Simulation summary

We ran LAK on r2SCAN geometries on an O atom (bonded to 1 In, 1 Ga and 1 Zn; 3.56 Å from the defect) at an O vacancy (charge +2; the missing O was bonded to 1 In and 3 Zn; nearest metals In at 2.2 Å, Zn at 2.3 Å, Zn at 2.4 Å, Zn at 2.5 Å and Ga at 3.6 Å) in amorphous InGaZnO4 of low density (5.24 g/cm³) (remark: such values missed their lab check; a learned potential made the glass; includes a lasting rearrangement of the glass) and found that its ¹⁷O quadrupole coupling C_Q (eQV_zz/h) is 4.32 MHz.
We ran DFT (r2SCAN) on an O atom (bonded to 3 Ga; 3.78 Å from the defect) at an O vacancy holding one H (charge -1; as H on metal; the missing O was bonded to 2 Ga and 1 Zn; nearest metals Ga at 1.9 Å, Zn at 1.9 Å, Ga at 2.4 Å, Zn at 3.2 Å and Ga at 3.3 Å) in amorphous ternary oxide containing gallium and zinc in a mole ratio of 1 to 1 (remark: such values missed their lab check; a learned potential made the glass; metals trap two of the electrons, and in HSE06 such forms are almost never as stable as charge +1) and found that its ¹⁷O quadrupole coupling C_Q (eQV_zz/h) is 6.04 MHz and its quadrupolar asymmetry parameter ηQ is 0.46.
When an O atom (bonded to 3 In and 1 Zn; to 2 In and 1 Zn without the defect; 2.47 Å from the defect) at interstitial H (charge -1; as a hydroxyl; nearest metals Zn at 2.6 Å, In at 2.7 Å, In at 2.8 Å, Zn at 2.9 Å and In at 3.1 Å) in amorphous ternary oxide containing indium and zinc in a mole ratio of 2 to 1 is calculated with LAK on r2SCAN geometries (remark: such values missed their lab check; a learned potential made the glass; it may ionize in a larger cell; metals trap two of the electrons, and in HSE06 such forms are almost never as stable as charge +1), the ¹⁷O quadrupole coupling C_Q (eQV_zz/h) is 3.72 MHz.
When an O atom (bonded to 2 In and 1 Ga at 1.84 to 2.09 Å) in amorphous indium gallium zinc oxide with an atomic ratio of In:Ga:Zn = 2:2:1 (defect-free, melt-quenched sample 8) is calculated with HSE06 on r2SCAN geometries (remark: such values missed their lab check; a learned potential made the glass), the ¹⁷O quadrupole coupling C_Q (eQV_zz/h) is 4.83 MHz.